Computed values

HSE06 on r2SCAN geometries run on amorphous In-Ga oxide (In:Ga = 3:1), O atom (bonded to 3 In at 2.08 to 2.16 Å), defect-free, quenched sample 7 (remark: such values missed their lab check; a learned potential made the glass) finished: quadrupole coupling C_Q of ¹⁷O = 4.90 MHz
r2SCAN meta-GGA run on HfO₂ (Pca2₁, orthorhombic), carbon dopant on an oxygen site complexed with a silicon dopant on a hafnium site, charge +4, at a 4-fold site of O, C1 symmetry, local vibrational mode: the 4th highest of 5 (remark: its lab check passed, but had no case like this) finished: harmonic wavenumber = 881 cm-1, harmonic wavenumber (¹³C in place of ¹²C at the defect's C) = 878 cm-1, harmonic wavenumber (³⁰Si in place of ²⁸Si at the defect's Si) = 874 cm-1
r2SCAN+rVV10 run on hydroxylated α-Al₂O₃(0001) with 15.3 bridging OH/nm², reaction O-H* + Mn(EtCp)2 → O-Mn(EtCp)* + EtCpH (first ligand exchange), 1.37 nm² surface cell (remark: crowded by its periodic images) finished: H-C distance at the transition state (a bond that the reaction forms) = 1.49 Å, Mn-O distance at the transition state (a bond that the reaction forms) = 2.08 Å, O-H distance at the transition state (a bond that the reaction breaks) = 1.24 Å, Mn-C distance at the transition state (a bond that the reaction breaks, shortest of 5) = 2.77 Å, Mn-C distance at the transition state (a bond that the reaction breaks, longest of 5) = 5.02 Å, lower bound on the transition state's imaginary frequency = 1244 cm-1
transition-state theory with Eckart tunneling on PW6B95-D3(BJ)//ωB97X-D3(BJ) run on the gas-phase oxidative addition Rh(Me-amd)(CO)2 + PH3 → RhH(Me-amd)(PH2)(CO)2, Me-amd: N,N'-dimethylacetamidinate (remark: the same calculation in ωB97M-V missed its lab check on rates; may be far slower at low pressure) finished: log10 of the rate constant in cm³ molecule⁻¹ s⁻¹ (100 °C, high-pressure limit) = -23.3, log10 of the rate constant in cm³ molecule⁻¹ s⁻¹ (200 °C, high-pressure limit) = -21.3, log10 of the rate constant in cm³ molecule⁻¹ s⁻¹ (300 °C, high-pressure limit) = -19.9, log10 of the rate constant in cm³ molecule⁻¹ s⁻¹ (400 °C, high-pressure limit) = -18.9
DD-PBE0 on HSE06 geometries run on wurtzite AlN (P6₃mc, hexagonal), gallium dopant on an aluminum site complexed with an aluminum vacancy, charge 0, spin 3/2, about Cs symmetry, nucleus: Al with 4 N at 1.86 to 1.89 Å, 1.86 Å from the atom with the most spin, mean of 2 alike, the lower in isotropic coupling's size of 2 such (remark: the isotropic part lacks core polarization) finished: isotropic ²⁷Al hyperfine coupling a = -7.94 MHz, axial ²⁷Al hyperfine coupling b (A∥ = a + 2b) = 0.39 MHz
r2SCAN+rVV10//rev-vdW-DF2 run on dissociation of adsorbed Si₂H₆ into adsorbed SiH₃SiH₂ and H on Cl-covered, Si-terminated tetragonal MoSi₂(112) (4.8 Cl nm⁻²), surface cell area 1.24 nm² (remark: the same calculation in rev-vdW-DF2 missed its lab check on clean surfaces' barriers; the surface itself rearranges; the layer rearranges into a higher form than its reference, and a lower one may exist; any barrier to entering the layer is left out; only an estimate, as no saddle converged) finished: energy of the transition state relative to the gas-phase reactant = -0.08 eV
GGA-PBEsol run on Si(100)-(2×1) surface made up of H–Si–Si–NH₂ dimers with all NH₂ groups on one side of the row, band of the symmetric C-H stretch of CH3 bonded to N (3 modes per cell) at the reacting site after the step N-H* + Hf(NEtMe)4 → N-Hf(NEtMe)3* + HNEtMe, cell area 1.2 nm² (remark: not checked against measurements; the product may have lower forms) finished: infrared intensity (per cell, field normal to the surface) = 90 km/mol
ωB97M-V/SMD//B3LYP-D4 run on aqueous cleavage of the Sn-O bond of Sn(OH)3-OSn(OH)2CH3 (a cluster model of a tin-oxo resist) by H2O2 (keeping its O-O bond), plus 3 explicit H2O, etchant conc. 1 M, route beginning with attachment of the incoming group to the metal (remark: this method missed its lab check; includes the metal's uptake of water; the metal may hold too few waters; forms with a further bridge, which can be much lower, were left out) finished: electronic energy of the product complex relative to the separated reactants = -106.5 kJ/mol
LAK ΔSCF on r2SCAN geometries run on low-density amorphous InGaZnO₄ (4.75 g/cm³), O atom (neighbours Zn at 1.90 Å (which has 4 O), Zn at 1.95 Å (4 O), In at 2.08 Å (5 O), Zn at 2.15 Å (3 O); 3.63 Å from the defect) at an O vacancy with one H 4.3 Å away (charge +1; as H on metal; the missing O was bonded to 2 In and 1 Ga; the metals nearest to the vacant site are Ga at 1.9 Å, In at 2.4 Å, In at 2.9 Å, Zn at 3.3 Å and Zn at 4.0 Å) (remark: not checked against measurements; a learned potential made the glass; without the cell's charged background, about 0.2 eV higher per unit of positive charge) finished: core-level O 1s binding-energy shift (relative to its element's mean in the defect-free film) = -0.23 eV
binary-encounter-Bethe (BEB) theory on Hartree-Fock orbitals with an ωB97M-V threshold run on gaseous ZnEt(NMe2), name: (dimethylamido)(ethyl)zinc (remark: this method missed its lab check) finished: peak total electron-impact ionization cross section = 16.6 Å²
rev-vdW-DF2//r2SCAN+rVV10 run on α-cristobalite SiO2(101) with 4.9 NH2 per nm², etch step (*O)3Si(NH2) + HF(g) → (*O)3SiF + NH3(g) (HF replacing NH2), 1.63 nm² cell (remark: r2SCAN+rVV10 missed its lab check on barriers; the surface is metastable, as it has a lower form) finished: activation barrier (from the adsorbed state) = 0.86 eV, transition-state energy (relative to the separated reactants) = 0.21 eV, reverse barrier (from the adsorbed products) = 1.14 eV
LAK on r2SCAN geometries run on a-InGaZnO (In:Ga:Zn = 4:1:1), In atom (neighbours O at 2.14, 2.14, 2.15, 2.19 and 2.22 Å; H at 2.06 Å; nearest metal In at 3.19 Å; 2.06 Å from the defect) at an O vacancy holding one H (charge +1; as H on metal; the missing O was bonded to 3 In; nearest metals In at 2.1 Å, In at 2.2 Å, In at 2.2 Å, In at 3.0 Å and In at 3.5 Å) (remark: such values missed their lab check, which had only other elements; a learned potential made the glass) finished: quadrupole coupling C_Q of ¹¹⁵In = 99 MHz, field-gradient asymmetry η = 0.67
rev-vdW-DF2 run on reaction MoF₅* + Si* → MoF₄* + SiF* on Si-terminated Mo₃Si(110) precovered with 8.9 Si per nm², surface cell area 1.35 nm² (remark: this method missed its lab check on clean surfaces' barriers; the clean surface's value is doubtful; only an estimate, as no saddle converged) finished: energy of the transition state less that on the clean surface, both relative to the gas = 0.90 eV
r2SCAN meta-GGA run on W substituting for Al at the Σ3 (112)[1-10] symmetric tilt grain boundary in L12 Al3Sc, substituting for Al 2.8 Å from the boundary plane, one solute atom per 1.64 nm² (remark: not checked against measurements) finished: segregation energy from a substitutional site in bulk Al3Sc (negative if bound) = -0.16 eV
r2SCAN+rVV10//rev-vdW-DF2 run on adsorbed atomic Cl on Si-terminated TaSi₂(101̄2) precovered with 7.9 × 10¹⁴ Br atoms/cm², surface cell area 1.53 nm² (remark: the same calculation in rev-vdW-DF2 missed its lab check on clean surfaces; the surface itself rearranges; the layer rearranges into a lower form than its reference; may include a further rebuilding of the surface) finished: adsorption energy (negative if bound) = -2.80 eV, change in adsorption energy from the clean surface (positive if weaker) = 0.92 eV
rev-vdW-DF2 run on HCO on O-precovered Ru(0001) (11.8 O/nm²), surface cell area 1.02 nm² finished: net Bader charge on the adsorbate = -0.32 e, work function change on adsorption = -0.16 eV, highest harmonic wavenumber of the adsorbate = 2919 cm-1
r2SCAN meta-GGA run on a-GaZnO (Ga:Zn = 5:1), Ga atom (bonded to 4 O; 3.95 Å from the defect) at an O vacancy (charge 0; the missing O was bonded to 1 Ga and 2 Zn; nearest metals Ga at 1.5 Å, Zn at 1.6 Å, Zn at 2.5 Å, Ga at 3.2 Å and Ga at 3.5 Å) (remark: not checked against measurements; a learned potential made the glass; with the core hole its sign may differ) finished: initial-state Ga 1s binding-energy shift (relative to its element's mean in the defect-free film) = 0.32 eV, initial-state Ga 1s binding-energy shift (relative to the same atom without the defect) = -0.06 eV
LAK on r2SCAN geometries run on a-InGaO (In:Ga = 1:5), O atom (bonded to 1 In and 2 Ga; 2.63 Å from the defect) at interstitial H (charge +1; as a hydroxyl; nearest metals Ga at 2.3 Å, Ga at 2.5 Å, Ga at 2.5 Å, Ga at 2.7 Å and Ga at 3.2 Å) (remark: such values missed their lab check; a learned potential made the glass) finished: quadrupole coupling C_Q of ¹⁷O = 5.22 MHz
PBEsol on HSE06 geometries run on zinc-blende InP, selenium dopant on a phosphorus site complexed with a phosphorus vacancy, charge +1, spin 1/2, about C1 symmetry, nucleus: In with 3 P at 2.56 to 2.62 Å and 1 In at 3.29 Å, 4.1 Å from the atom with the most spin (remark: this charge is never the stable one; the isotropic part lacks core polarization) finished: isotropic ¹¹⁵In hyperfine coupling a = 1210 MHz, axial ¹¹⁵In hyperfine coupling b (A∥ = a + 2b) = 41.2 MHz
transition-state theory on HSE06-D3(BJ)//r2SCAN+rVV10 run on H/InN(0001), with the reaction site excluded from the H coverage, reaction SiH3* + H* → SiH4(g) (recombinative desorption) at two neighbouring top atoms (In-SiH3 and In-H), θ_H = 0.75 ML, cell area 1.30 nm² (remark: r2SCAN+rVV10 missed its lab check on barriers; its electronic state is in doubt) finished: log10 of the rate constant of crossing the barrier in s⁻¹ (400 °C) = 2.9, log10 of the rate constant of crossing the barrier in s⁻¹ (550 °C) = 4.6, log10 of the rate constant of crossing the barrier in s⁻¹ (700 °C) = 5.8
r2SCAN meta-GGA run on Zn₂SnO₄ (P₄₁₂₂) with W at 6.25% of the Sn positions and a dopant density of 7.7×10^20 cm^-3, regularly spaced neutral dopants, constrained to the pristine r2SCAN cell, no SO coupling (remark: not checked against measurements; dopant states pin the Fermi level, so the carrier count is an estimate) finished: mean energy of the second-lowest majority-spin W d level in the conduction band (above the valence band edge) = 2.99 eV, bottom of the second-lowest majority-spin W d level in the conduction band (above the valence band edge) = 2.99 eV, top of the second-lowest majority-spin W d level in the conduction band (above the valence band edge) = 3.01 eV, filling of the second-lowest majority-spin W d level in the conduction band = 1 %, share on W of the second-lowest majority-spin W d level in the conduction band = 71 %
CCSD(T)//ωB97X-D3(BJ) run on gas-phase dissociative ionization e⁻ + LaCl2(NHtBu) → LaCl2⁺ + NHtBu + 2 e⁻ (remark: not checked against measurements) finished: thermochemical threshold energy at 0 K = 10.02 eV
rev-vdW-DF2 run on reaction Rh(acac)(cod)* → Rh(acac)* + cod* on Rh(100), acac: acetylacetonate, cod: 1,5-cyclooctadiene (remark: this method puts whole depositions too far uphill) finished: reaction energy (each species adsorbed separately) = 0.01 eV
RPBE at r2SCAN's lattice run on BN (F-43m), C on N's site next to a vacancy of B, charge -1, nearly C3v symmetry finished: mean distance from C to 3 B neighbours (for the defect's C) = 1.552 Å